## Ti3Pd12Al (No. 123)
DFT-r2SCAN results
reflectivity at 450 nm: 60 %
reflectivity at 550 nm: 66 %
reflectivity at 633 nm: 68 %
reflectivity at 650 nm: 67 %